First-principles data

- t-phase HfO2 (space group P42/nmc) with 12.5 cation% Ce, in-plane lattice fixed to the polar phase's (001) plane at 0% biaxial strain, most stable orientation of this phase, one Hf28Ce4O64 special quasirandom structure: r2SCAN+rVV10 (remark: the tetragonal cell is distorted, and is tetragonal only on average) crystallographic density 9.990 g cm⁻³, effective polar optical phonon frequency 224 cm^-1